Computed values

Formula  Case  Functional  Remark  Hf 4f7/2 core-level shift with respect to the substrate line [eV]
hydroxylated m-HfO2(-111) with 2.3 terminal OH, 2.3 bridging OH and 2.3 H2O per nm²  surface Hf atom (bonded to 6 O; 2.3 Å below the adsorbate-free surface's top heavy atom) beside intact adsorbed hexafluoroacetylacetone (enol), coverage 0.76 × 10¹⁴ cm⁻²  PBEsol ΔSCF on r2SCAN+rVV10 geometries  its lab check passed, but had no case like this; at best metastable, as a reacted form is lower; a bond of the surface opens; less sure for a transition metal in a compound  0.09